alabandite (MnS) / GGA-PBEsol / DOS within ~0.4 eV of EF 0.656 states/eV per atom / spin polarization near the Fermi level -24.39 % / GH 48.21 GPa / Hill-averaged Young's modulus 117.7 GPa / second-order elastic constant C11 172.3 GPa / second-order elastic constant C12 19.39 GPa [experiment: C11 143 GPa (NaCl structure), C12 74 GPa (NaCl structure)]
In3Pt2 (P-3m1, no. 164) / r²SCAN / DOS within ~0.4 eV of EF 0.224 states/eV per atom
OsMn4Ge (Cmmm, no. 65) / r²SCAN / DOS within ~0.4 eV of EF 0.657 states/eV per atom / spin polarization near the Fermi level 0.71 % / maximum site-projected spin moment 3.462 μB
In2Zr9Mg (P4/mmm, no. 123), neutral hydrogen in an interstitial position (H_i), 24-atom cell / HSE / DOS within ~0.4 eV of EF 0.690 states/eV per atom
WScMg2O6 (R3, no. 146), substitutional strontium impurity at the magnesium site (Sr_Mg) (site 2 of 2), 1 in 8 / r²SCAN / DOS within ~0.4 eV of EF 0.540 states/eV per atom
In7Rh4Y3 (P-1, no. 2) / GGA-PBEsol / DOS within ~0.4 eV of EF 0.560 states/eV per atom
ZnPdTi2 (F-43m, no. 216), substitutional scandium impurity at the titanium site (Sc_Ti) (next to 4 Pd and 4 Ti), 1 in 16 / GGA-PBEsol / DOS within ~0.4 eV of EF 0.880 states/eV per atom / spin polarization near the Fermi level 67.73 % / M_tot per cell 15.11 μB / maximum site-projected spin moment 1.102 μB
Pd3Se4 (I4_1/amd, no. 141), substitutional tellurium impurity at the selenium site (Te_Se), 1 in 16 / HSE / DOS within ~0.4 eV of EF 0.342 states/eV per atom
Ti2Ru3Ir3Al4 (Imm2), Fe substituting for Ir (next to 6 Al, 4 Ir, 2 Ru and 2 Ti), 1 in 6 / r²SCAN+rVV10 / DOS within ~0.4 eV of EF 0.347 states/eV per atom
FeTa4P (P4/mcc, no. 124), substitutional nickel impurity at the iron site (Ni_Fe), 1 in 4 / HSE / DOS within ~0.4 eV of EF 0.492 states/eV per atom
PtVTi2 (Ama2, no. 40) / r²SCAN+rVV10 / DOS within ~0.4 eV of EF 0.867 states/eV per atom / formation energy referenced to the Pm-3n phases of Ti3Pt and V3Pt -15.59 meV atom⁻¹
NbS (P-3m1, no. 164), substitutional manganese impurity at the niobium site (Mn_Nb), 1 in 18 / GGA-PBEsol / DOS within ~0.4 eV of EF 0.591 states/eV per atom / spin polarization near the Fermi level -3.57 % / M_tot per cell 3.469 μB / maximum site-projected spin moment 3.224 μB
Pt5CrAs (P4/mmm, no. 123) / r²SCAN / DOS within ~0.4 eV of EF 0.694 states/eV per atom / spin polarization near the Fermi level 63.00 % / maximum site-projected spin moment 3.329 μB
AgAuMg2 (P4/mmm, no. 123), neutral nitrogen in an interstitial position (N_i), 32-atom cell / HSE / DOS within ~0.4 eV of EF 0.253 states/eV per atom
CoMn3V2Si2 (R3m, no. 160), substitutional nickel impurity at the cobalt site (Ni_Co), 1 in 4 / GGA-PBEsol / DOS within ~0.4 eV of EF 0.601 states/eV per atom
Co2AlSi2 (P-3m1), As substituting for Si, 1 in 18 / r²SCAN+rVV10 / DOS within ~0.4 eV of EF 0.296 states/eV per atom
A15 AuNb3, substitutional zinc impurity at the niobium site (Zn_Nb), 1 in 24 / HSE / DOS within ~0.4 eV of EF 0.882 states/eV per atom
In9Ag2Sr3 (C2/m, no. 12) / GGA-PBEsol / DOS within ~0.4 eV of EF 0.293 states/eV per atom
GaIn8Ca2 (Cmmm, no. 65) / r²SCAN / DOS within ~0.4 eV of EF 0.431 states/eV per atom
B2 AlRu, substitutional zirconium impurity at the aluminum site (Zr_Al), 1 in 16 / vdW-DF3-opt2 / DOS within ~0.4 eV of EF 0.774 states/eV per atom
Mn2W (Fd-3m, no. 227), substitutional iron impurity at the manganese site (Fe_Mn), 1 in 16 / OFR2 / DOS within ~0.4 eV of EF 1.260 states/eV per atom
Heusler SnPd2Ti (Fm-3m, no. 225), substitutional silver impurity at the palladium site (Ag_Pd), 1 in 16 / GGA-PBEsol / DOS within ~0.4 eV of EF 0.661 states/eV per atom
AlGaTi (I4_1/amd, no. 141), neutral antisite titanium on the gallium sublattice (Ti_Ga), 24-atom cell / r²SCAN / DOS within ~0.4 eV of EF 0.485 states/eV per atom
BiInMg2 (P4/mmm, no. 123), substitutional tin impurity at the bismuth site (Sn_Bi), 1 in 8 / r²SCAN / DOS within ~0.4 eV of EF 0.352 states/eV per atom
Ni3Sb2As2 (P2_1/c, no. 14), substitutional cobalt impurity at the nickel site (Co_Ni) (8-fold site), 1 in 12 / r²SCAN+rVV10 / DOS within ~0.4 eV of EF 0.484 states/eV per atom
Fe3AlN4 (R3m) / LAK / DOS within ~0.4 eV of EF 0.352 states/eV per atom / spin polarization near the Fermi level -5.54 %
Mn3WTi2 (P4/mmm, no. 123), neutral manganese vacancy (V_Mn) (8-fold site), 24-atom cell / SOGGA / DOS within ~0.4 eV of EF 0.791 states/eV per atom / spin polarization near the Fermi level -14.06 % / M_tot per cell 1.28 μB / maximum site-projected spin moment 1.107 μB
SnPd4Sc2Mg (R-3m, no. 166), neutral antisite scandium on the palladium sublattice (Sc_Pd) (next to 3 Mg, 6 Pd, 4 Sc and 1 Sn), 32-atom cell / r²SCAN+SOC / DOS within ~0.4 eV of EF 0.485 states/eV per atom
BiAg3Te4 (C2/m, no. 12), neutral tellurium vacancy (V_Te) (next to 4 Ag and 2 Bi), 24-atom cell / LDA / DOS within ~0.4 eV of EF 0.378 states/eV per atom
Ba3Ru2BiO9 (P-3m1), N substituting for O (next to 1 Ru), 1 in 18 / GGA-PBEsol / DOS within ~0.4 eV of EF 0.554 states/eV per atom
Sn4AgPd2 (R-3m, no. 166) / LDA / DOS within ~0.4 eV of EF 0.386 states/eV per atom
Hf2Sc3N4 (C2/m, no. 12), substitutional fluorine impurity at the nitrogen site (F_N) (next to 3 Hf and 3 Sc), 1 in 12 / r²SCAN / DOS within ~0.4 eV of EF 0.328 states/eV per atom